| formula | space group | functional | remark | ω<sub>max</sub>(Γ) [cm^-1] |
|---|---|---|---|---|
| Na2Li2BaP2 | R-3m | r²SCAN+D3(BJ)-ATM | without LO-TO splitting | 363 |